ωB97X-D3(BJ) gives gaseous WCl5(NMe3)⁻ (triplet, anion of: pentachloro(trimethylamine)tungsten) a highest Hirshfeld spin population among the chlorine atoms of 0.13 and a Hirshfeld spin population on the trimethylamine ligand of 0.05.